Calculated properties

SrSn3S4 (space group Pm) by r²SCAN+rVV10 and r²SCAN -> elastic constant C44 20.4 GPa, elastic constant C55 19.2 GPa, elastic constant C66 46.4 GPa, elastic constant C15 3.9 GPa, elastic constant C25 -1.3 GPa, elastic constant C35 6.8 GPa
TeSO4 (space group Cc, No. 9) by r2SCAN meta-GGA -> elastic constant C11 64.1 GPa, elastic constant C12 6.3 GPa, elastic constant C13 20.8 GPa, elastic constant C22 72.5 GPa, elastic constant C23 -0.7 GPa, elastic constant C33 41.9 GPa
Zn5Te4S (space group Imm2) by r²SCAN+rVV10 and r²SCAN -> elastic constant C11 97.7 GPa, elastic constant C12 25.3 GPa, elastic constant C13 44.4 GPa, elastic constant C22 101 GPa, elastic constant C23 45.5 GPa, elastic constant C33 77.3 GPa
Ba2Ca2BiSbSe (space group I4mm, No. 107) by r²SCAN+rVV10 and r²SCAN -> elastic constant C11 87.7 GPa, elastic constant C12 10.2 GPa, elastic constant C13 10.4 GPa, elastic constant C33 82.0 GPa, elastic constant C44 13.6 GPa, elastic constant C66 20.7 GPa
K2S3 (space group Cmc21) by r²SCAN+rVV10 and r²SCAN -> elastic constant C44 11.4 GPa, elastic constant C55 15.7 GPa, elastic constant C66 14.7 GPa
InAlSnF6 (space group Cm, No. 8) by r²SCAN+rVV10 and r²SCAN -> elastic constant C44 15.1 GPa, elastic constant C55 13.9 GPa, elastic constant C66 22.7 GPa, elastic constant C15 -0.3 GPa, elastic constant C25 -0.5 GPa, elastic constant C35 1.2 GPa
Ba3ZnB5O10(PO4) (BZBP) (space group Pmn2_1, No. 31) by r2SCAN meta-GGA -> elastic constant C11 152 GPa, elastic constant C12 47.6 GPa, elastic constant C13 70.6 GPa, elastic constant C22 142 GPa, elastic constant C23 41.7 GPa, elastic constant C33 121 GPa
LuY15O24 (space group C2, No. 5) by r2SCAN meta-GGA -> elastic constant C46 -0.1 GPa
TeOF2 (space group P2_1, No. 4) by r2SCAN meta-GGA -> elastic constant C11 39.5 GPa, elastic constant C12 15.6 GPa, elastic constant C13 12.3 GPa, elastic constant C22 26.7 GPa, elastic constant C23 14.8 GPa, elastic constant C33 41.5 GPa
TlBiP2S6 (space group P2_1, No. 4) by r2SCAN meta-GGA -> elastic constant C46 1.5 GPa
Na3VO3S (space group R3c, No. 161) by r2SCAN meta-GGA -> elastic constant C11 59.5 GPa, elastic constant C12 29.1 GPa, elastic constant C13 28.6 GPa, elastic constant C33 64.8 GPa, elastic constant C44 24.4 GPa, elastic constant C14 5.8 GPa
Zn2InSbO6 (space group R3, No. 146) by r2SCAN meta-GGA -> elastic constant C15 -8.1 GPa
La3YSc4O12 (space group Pm, No. 6) by r2SCAN meta-GGA -> elastic constant C11 293 GPa, elastic constant C12 115 GPa, elastic constant C13 125 GPa, elastic constant C22 262 GPa, elastic constant C23 110 GPa, elastic constant C33 278 GPa
AgCuHgSiS4 (space group I-4, No. 82) by r2SCAN meta-GGA -> elastic constant C11 94.7 GPa, elastic constant C12 64.4 GPa, elastic constant C13 61.5 GPa, elastic constant C33 85.5 GPa, elastic constant C44 27.8 GPa, elastic constant C66 32.2 GPa
β-lithium arsenate by r2SCAN meta-GGA -> elastic constant C11 127 GPa, elastic constant C12 52.1 GPa, elastic constant C13 39.9 GPa, elastic constant C22 127 GPa, elastic constant C23 37.3 GPa, elastic constant C33 129 GPa
CaLaCrTiO6 (space group Pc, No. 7) by r²SCAN+U and HSE06 -> elastic constant C44 110 GPa, elastic constant C55 104 GPa, elastic constant C66 106 GPa, elastic constant C15 2.4 GPa, elastic constant C25 3.6 GPa, elastic constant C35 -6.1 GPa